Sc4TiCd5 (space group #123), +1% biaxial strain in the (110) plane, other dimensions held by HISS → magnetic moment per atom 0.14 Bohr magnetons per atom
NbNi3 (space group Pmmn), -2% uniaxial strain along [100] by DFT-HSE06 → calculated electronic band gap 0.00 eV
Pd8TeS (space group P-4), +3% shear strain between [110] and [001] by r2SCAN+SOC → density of states N(E) averaged over approximately EF ± 0.2 eV 0.460 states/eV per atom
CaAg2S2 (space group #164), at 10 GPa by DFT-r2SCAN → calculated direct gap Eg,dir 1.435 eV
Mg4Bi2O (space group #139) by DFT-HSE06 → calculated direct gap Eg,dir 1.089 eV
CaInVF6 (space group #149), +1% uniaxial strain along [0001] by DFT-HSE06 → average strain perpendicular to the loading direction -0.186 %
BaCa3O4 (space group Cmmm) by DFT-PBEsol → formation energy -2.84 eV atom⁻¹
C6H4ClNO2 (space group #1) by r2SCAN+D3(BJ) → longest H bond length in the first coordination shell 1.083 Å
BaPbO2 (space group #123), on the lattice of BaCaO2 by DFT-HSE06 → calculated electronic band gap 1.03 eV
D024 TiPt3 (space group #194), +3.38% shear strain between [0001] and [11-20] by DFT-r2SCAN → density of states N(E) averaged over approximately EF ± 0.4 eV 0.499 states/eV per atom, E_strain 5.091 meV atom⁻¹, shear stress component 3.146 GPa
BiSe2 (space group #12) by HSE06+D3(BJ) → calculated electronic band gap 1.27 eV
Pb2HgTe3 (space group Immm) by MACE-MPA-0 (machine-learned potential) → lowest zone-centre optic mode frequency (negative when imaginary) -30.24 cm^-1